First-principles data

mBEEF run on La5SnTe4 (space group No. 87) (remark: doubtful: it includes the strain energy of another functional's geometry) finished: formation energy = -1.60 eV/atom
hybrid DFT (HSE06) run on SrCuO2 (space group Cmcm) (remark: doubtful: the k-points may have missed a band edge, or a crossing of bands) finished: density of states within about 0.4 eV of the Fermi level = 0.101 states/eV per atom
r²SCAN+rVV10 run on Tl2CuNiF6 (space group No. 123), neutral Tl vacancy (V_Tl), 30-atom simulation cell, with respect to the elemental phases (remark: not the ground state) finished: formation energy = 2.89 eV
r²SCAN+SOC run on ScRh4Ga3 (space group No. 166) finished: density of states within about 0.4 eV of the Fermi level = 0.314 states/eV per atom